cleavage of adsorbed SiF₃CH₃ into adsorbed SiF₂CH₃ and one F adatom on the Si-terminated (021) face of TiSi₂ in the C49 structure (lattice constants ordered a < c < b) / rev-vdW-DF2 (remark: not checked against measurements) / reaction energy (each species adsorbed separately): -0.26 eV
gas-phase reaction TeH(vinyl) → TeH + vinyl / a collision-limit estimate on CCSD(T)//PBE0-D3(BJ) (remark: not checked against measurements; spin-orbit coupling is treated only roughly) / log10 of an upper bound on the high-pressure rate constant in s⁻¹ (200 °C): -10.9 / log10 of an upper bound on the high-pressure rate constant in s⁻¹ (300 °C): -6.0 / log10 of an upper bound on the high-pressure rate constant in s⁻¹ (400 °C): -2.6
bare W(110), reaction Hf(NMe2)4 → C8H23HfN4* + H* (by C-H scission; Hf(NMe2)4 = tetrakis(dimethylamido)hafnium) at a full inhibitor layer of hexamethyldisilazane (bound by SiMe3(NHSiMe3) → Si2C6H18N* + ½ H2; 2.0 per nm²), 1.48 nm² cell, gas at 10 Pa / transition-state theory on rev-vdW-DF2//r2SCAN+rVV10 (remark: not checked against measurements; a product has no bond to the surface, and might desorb; an unconfirmed saddle; assumes that the H is carried off; the inhibitors move aside, over an unknown barrier; with estimated vibrations) / log10 of the net rate per site in s⁻¹, ignoring competing reactions (150 °C): -15.5 / log10 of the net rate per site in s⁻¹, ignoring competing reactions (250 °C): -13.9 / log10 of the net rate per site in s⁻¹, ignoring competing reactions (350 °C): -12.7
gas-phase reaction P(OtBu)3 → P(OtBu)2 + OtBu / CCSD(T)//PBE0-D3(BJ) (remark: not checked against measurements) / bond dissociation enthalpy at 298 K: 386.9 kJ/mol
near-interface dangling-bond defect on a Si atom bonded to three C atoms, in SiO₂ on the polar (0001)/(000-1) surfaces of 4H-SiC, 0.8 Å into the 4H-SiC from interface 1, the Si face, (0001), of 4H-SiC against SiO2, total charge 0, reaction: Si• + HCl → Si-Cl + H / HISS + transition-state theory with a kT/h prefactor (remark: one path at one site in one model; the released atom ends up bonded, not free; an end point may not be fully relaxed; not checked against measurements) / log10 of the zero-point-corrected reverse rate per second (at 125 °C): -19.8 / log10 of the zero-point-corrected reverse rate per second (at 400 °C): -6.2
isolated neutral Mn–Lu diatomic system, lowest state found, referenced to the free atoms / scalar-relativistic CCSD(T) (remark: not checked against measurements; less sure, as one determinant describes the pair poorly) / interaction energy (1.6 Å apart): 7.020 eV / interaction energy (1.8 Å apart): 3.192 eV
rutile O₂Sn in P4₂/mnm, nitrogen replacing oxygen, charge +3, spin 1, about C1 symmetry, nucleus: N with 1 O at 1.27 Å and 1 Sn at 2.22 Å, part of the defect and with the most spin / r2SCAN on HSE06 geometries (remark: this charge is never the stable one) / quadrupole coupling eQVzz/h of ¹⁴N: 2.18 MHz / net spin on the atom (in its Voronoi cell): 1.220 electrons
oxygen vacancy in amorphous indium–gallium–zinc oxide (In:Ga:Zn atomic ratio 3:1:1) / DD-PBE0 + transition-state theory with r2SCAN prefactors (remark: a learned potential made the glass; not checked against measurements) / standard deviation over samples of the activation energy of the defect's diffusivity (charge +2, 100 to 400 °C): 0.36 eV
isolated Mo atom on free-standing monolayer 1H-MoS₂ with one ring bounded by three vacant S columns, adsorption site, 75-atom periodic sheet / r2SCAN+rVV10 / highest filled level relative to the vacuum (on the atom's side): -5.61 eV / lowest empty level relative to the vacuum (on the atom's side): -4.87 eV
monoclinic (P21/c) HfO2 with Sr on 3.12% of the cation sites and compensating vacancies on 1.56% of the O sites, clamped to the polar phase's (111) plane at 0% biaxial strain, in its own lowest orientation, one quasi-random Hf31SrO63 cell / GGA-PBEsol (remark: not checked against measurements; the monoclinic phase is strongly distorted) / energy relative to the polar Pca21 film: 40.8 meV per formula unit
B2 NiAl in Pm-3m, (110) top surface, current in that plane and perpendicular to [001], single crystal with fully diffuse surfaces / r2SCAN + a Boltzmann size-effect model (remark: not checked against measurements; its bulk resistivity comes from a calculation that missed its lab check) / thin-film resistivity at 295 K (5 nm thick): 12.6 μΩ cm / thin-film resistivity at 295 K (10 nm thick): 9.04 μΩ cm / thin-film resistivity at 295 K (20 nm thick): 7.14 μΩ cm
a-InGaZnO (In:Ga:Zn = 10:1:1), metal with a share of the trapped electrons at an O vacancy (charge 0) / LAK ΔSCF on r2SCAN geometries (remark: not checked against measurements; a learned potential made the glass; most sites may ionize in a larger cell; some sites include a lasting rearrangement of the glass) / core-level In 3d binding-energy shift (relative to its element's mean in the defect-free film, mean over 27 sites where that is In): -0.35 eV / core-level In 3d binding-energy shift (relative to its element's mean in the defect-free film, lowest of 27 sites where that is In): -0.88 eV / core-level In 3d binding-energy shift (relative to its element's mean in the defect-free film, highest of 27 sites where that is In): 0.17 eV / scatter (1σ) of the core-level In 3d binding-energy shift (over 27 sites where that is In): 0.26 eV / core-level In 3d binding-energy shift (relative to its element's mean in the defect-free film, mean over the 3 sites where it's bonded to 3 O): -0.09 eV / core-level In 3d binding-energy shift (relative to its element's mean in the defect-free film, mean over the 15 sites where it's bonded to 4 O): -0.41 eV